Calculated properties

N_Ge in diamond-cubic Ge (Fd-3m, #227) (expt. lattice, Q = -1) was studied in r2SCAN, where its Bader charge of Ge (mean over 3 atoms 4.7 Å from the defect's centre) equals -0.02 e.
adsorbed atomic oxygen on the pristine β-Mo2N(001) surface (surface concentration 0.69E14 cm-2) was studied in vdW-DF2 (remark: the same calculation in r2SCAN+rVV10 missed its lab check; the surface is metastable, as it has a lower form), where its adsorption energy (negative if bound) equals -5.92 eV and its adsorption energy (against half a free O2 molecule) equals -3.22 eV.
Within HSE06, the oxygen vacancy near the interface between nitrided SiO2 and the polar faces of 4H-SiC (in a-SiO2 at a distance of 3.9 Å from interface 1, where the 4H-SiC (0001) Si face meets nitrided SiO2, position coordinated to 2 Si) (remark: one site in one model; one charge is only metastable; this method missed its lab check) is found to have a transition level above valence band of 4H-SiC (+1/0) of -0.04 eV, a transition level below conduction band of 4H-SiC (+1/0) of 3.17 eV, a transition level above valence band of amorphous SiO2 (+1/0) of 2.48 eV, a transition level below conduction band of amorphous SiO2 (+1/0) of 4.99 eV, a transition level above valence band of 4H-SiC (0/-1) of 3.43 eV and a transition level below conduction band of 4H-SiC (0/-1) of -0.29 eV.
CH3F adsorbed on the Al/Ni termination of NiAl(110) was studied in detailed balance with unit sticking on optB88-vdW//rev-vdW-DF2 (remark: the same calculation in rev-vdW-DF2 missed its lab check on binding energies), where its log10 of the desorption rate constant in s⁻¹ (200 °C) equals 11.9, its log10 of the desorption rate constant in s⁻¹ (300 °C) equals 12.2 and its log10 of the desorption rate constant in s⁻¹ (400 °C) equals 12.4.
Within LAK on r2SCAN geometries, a Ga atom (bonded to 4 O; 3.72 Å from the defect) at an O vacancy holding one H (charge +1; as H on metal; the missing O was bonded to 2 In and 2 Zn; nearest metals Zn at 1.8 Å, In at 2.2 Å, Zn at 2.6 Å, In at 3.1 Å and Ga at 3.1 Å) in a-InGaZnO (In:Ga:Zn = 3:1:1) (remark: such values missed their lab check; a learned potential made the glass) is found to have a quadrupole coupling C_Q of ⁷¹Ga of 25.7 MHz.
P21/c HfO2 with 3.12% of the cations replaced by Ba, charge-balanced by O vacancies at 1.56% site concentration (-1% biaxial strain relative to the polar phase's (001) plane, lowest-energy orientation for this phase, one Hf31BaO63 SQS cell) was studied in r2SCAN (remark: not checked against measurements), where its mean static permittivity (at fixed strain) equals 17.5, its static permittivity normal to the film (at fixed strain, with its long axis along the film's normal and its twofold axis in the film's plane) equals 15.3, its mean optical permittivity equals 4.57, its lowest principal static permittivity (at fixed strain) equals 14.7, its middle principal static permittivity (at fixed strain) equals 18.9 and its highest principal static permittivity (at fixed strain) equals 19.0.
One NO molecule in densified amorphous SiO2 (at one cell's bottleneck, in a ring of 8 Si and 8 O atoms, centred 2.05 Å from the nearest atom of the undisturbed glass, closest contact O to O 2.46 Å) was studied in r2SCAN+rVV10 (remark: the glass is a bond-switching model; the search can miss sites where the gas takes an electron or reacts), where its length of the hop over the barrier equals 3.5 Å, its largest net move of an atom of the glass in the hop over the barrier equals 0.5 Å, its barrier of that single hop from its shallower side (at coarser settings) equals 0.34 eV and its barrier of that single hop from its deeper side (at coarser settings) equals 1.74 eV.
Within PBEsol (partly with r2SCAN force constants) + T-matrix and Boltzmann transport, Nb_Si in Si-I (+1 charge state, Nb displaced from the lattice site on relaxation, without phonon–carrier scattering) (remark: the same calculation in r2SCAN missed its lab check on dopants that give free carriers; from a small supercell, whose images affect the defect strongly) is found to have a threshold defect concentration (lowering the lattice thermal conductivity at 300 K by 10%) of 3.2e+18 cm⁻³ and a threshold defect concentration (lowering the lattice thermal conductivity at 300 K by 50%) of 6.2e+19 cm⁻³.
the reaction CHCCH* → CHCC* + H* on N-terminated ε-TaN(10-11) was studied in RPBE//rev-vdW-DF2 (remark: not checked against measurements), where its reaction energy (each species adsorbed separately) equals -0.21 eV.
Within transition-state theory on r2SCAN on r2SCAN+rVV10 geometries, one Ar atom in glassy phosphosilicate network of composition Si32P4O74 with 0.125 P atoms per Si (remark: not checked against measurements; the glass is a bond-switching model; uncertain by an order of magnitude or more; a real film may be far more permeable) is found to have a log10 of the permeability in mol/(m s Pa) (dilute gas, 25 °C, median over 5 cells) of -35.9, a log10 of the permeability in mol/(m s Pa) (dilute gas, 200 °C, median over 5 cells) of -27.9, a log10 of the permeability in mol/(m s Pa) (dilute gas, 400 °C, median over 5 cells) of -23.7 and a log10 of the permeability in mol/(m s Pa) (dilute gas, 900 °C, median over 5 cells) of -19.6.
the gas-phase dissociative ionization e⁻ + GeHMeCl2 → GeHMeCl + Cl⁺ + 2 e⁻ was studied in PBE0-D3(BJ)//ωB97X-D3(BJ) (remark: not checked against measurements), where its thermochemical threshold energy at 0 K equals 17.12 eV.
Within B2GP-PLYP-D3(BJ)//ωB97X-D3(BJ), the gas-phase dissociative ionization e⁻ + c-C3H6 → C3H5⁺ (SMILES [CH]1CC1) (rearranged) + H + 2 e⁻ (parent molecule: cyclopropane) (remark: this method's mean absolute error is over its lab check's limit) is found to have a thermochemical threshold energy at 0 K of 11.24 eV.